NaMgTlF₄ in I4mm | rSCAN | CBM effective mass 0.56 m_0
NaRbZnS₂ in P3m1 | r2SCAN | CBM effective mass 0.24 m_0
PbZnS₂ in Pmn2₁ | r2SCAN | CBM effective mass 0.49 m_0
Cs₂PdF₃Cl in Amm2 | HSE06 (remark: doubtful) | CBM effective mass 2.28 m_0
Sn₂HfSiO₈ in Cmm2 | r2SCAN | CBM effective mass 0.34 m_0
SrZnSi₂N₄ in I-4 | PBEsol | CBM effective mass 0.33 m_0
Fr₂Na₃ICl₄ in Cm | r2SCAN | CBM effective mass 0.37 m_0
Cu₂AlInW₄O₁₆ in C2 | mBEEF | CBM effective mass 1.81 m_0